Within rev-vdW-DF2, complex of W_Mo and a nearby H adatom in unsupported monolayer 2H-MoTe2 is found to have a most stable charge state for EF at midgap of 1 e.
substrate-free 1L h-BN with one adsorbed Fe atom was studied in HSE06 hybrid DFT, where its most stable charge state for EF at midgap equals 0.00 e, its most positive thermodynamically stable charge equals 1 e and its lower limit of the stable charge-state range equals -1 e.
free-standing 1T-HfSe2 monolayer with Co at the Hf site was studied in rev-vdW-DF2, where its most stable charge state for EF at midgap equals -1 e.
Within dielectric-dependent range-separated hybrid r2SCAN, F on S's site beside a vacancy of S in the same plane in free-standing monolayer 2H-WS2 is found to have a most stable charge state for EF at midgap of 0.00 e, a most positive thermodynamically stable charge of 1 e and a lower limit of the stable charge-state range of -1 e.
NO on S's site in free-standing monolayer 1T-SnS2 was studied in HSE06 hybrid DFT (remark: a further charge may be stable), where its most stable charge state for EF at midgap equals 0.00 e, its most positive thermodynamically stable charge equals 1 e and its lower limit of the stable charge-state range equals -1 e.
Cl adsorbed on free-standing single-layer SnO was studied in r2SCAN+rVV10, where its most stable charge state for EF at midgap equals -1 e.